- ordered Mg2Sn1.5Ge1.5O8 (space group P3m1), neutral H in an interstitial position, 26-atom cell, from the pure elements: r²SCAN+D3(BJ)-ATM formation energy 1.19 eV
- Cs3KNa2P3H3 (space group R3): DFT (PBEsol) mean electron effective mass 0.31 m_e
- V3C (space group Pmmn), (1 0 0) slab, 10.4 Å film: HISS work function 4.59 eV
- PdNi7 (space group Fm-3m), neutral Ni vacancy (next to 12 Ni), 32-atom cell: hybrid DFT (HSE06) (remark: doubtful: the run may have ended in a false, metastable or unconverged electronic or spin state) density of states within about 0.4 eV of the Fermi level 0.409 states/eV per atom, spin polarisation near the Fermi level -59.56 %, net spin moment of the cell 25.59 μB, largest spin moment on one atom 1.021 μB
- LiO2 (space group Pbca), (001) surface, 7.4 Å film: DFT (r2SCAN) ionization energy 5.33 eV
- WMo2Cr (space group P4/mmm), (110) surface, 4.3 Å film: DFT (r2SCAN) density of states within about 0.2 eV of the Fermi level 1.017 states/eV per atom
- ordered Cs0.5Rb0.5InO (space group Cm), neutral vacancy on the In sublattice (site 2 of 2), 36-atom cell, from the pure elements: PBEsol+D3 (remark: doubtful: it includes the strain energy of another functional's geometry) formation energy 1.61 eV
- AgInBi (space group F-43m), (1 1 0) slab, 7.2 Å film: DFT (r2SCAN) (remark: doubtful) density of states within about 0.2 eV of the Fermi level 0.495 states/eV per atom
- Pt10CdSbSi2 (space group I4/mmm): rev-vdW-DF2 (remark: doubtful: it includes the strain energy of another functional's geometry) energy of mixing from Pt5CdSi and Pt5SbSi in the P4/mmm structure -40.10 meV/atom
- Fe3Pt (space group Pm-3n), Pt-site Au, 1 in 8: MS-PBEl density of states within about 0.4 eV of the Fermi level 0.548 states/eV per atom, spin polarisation near the Fermi level -43.86 %, net spin moment of the cell 71.05 μB, largest spin moment on one atom 2.849 μB
- BeZnS2 (space group Pna21): r²SCAN+D3(BJ) formation energy -1.14 eV/atom
- WPt3Cu2 (space group P4/mmm): DFT (r2SCAN) density of states within about 0.4 eV of the Fermi level 0.576 states/eV per atom
- TiFePt2 (space group I4/mmm): WC calculated band gap 0.00 eV
- Na4TlI5 (space group Immm), (1 0 0) slab, 9.1 Å film: DFT (PBEsol) calculated band gap 2.75 eV
- V4AgTe8 (space group F-43m), (001) surface, 16.3 Å film: DFT (r2SCAN) surface energy 0.30 J/m2
- B1 AgBr, neutral Cu in an interstitial position, 32-atom cell: AM05 calculated widest gap near the Fermi level 0.603 eV, calculated gap between filled and empty levels 0.000 eV; vs measured: undoped AgBr (Fm-3m): band gap 2.7 eV (indirect)